Computed values

LaYLu2O6 (space group Pm) by DFT (PBE) => Lu-site bond distance averaged over the first neighbor shell 2.295 Å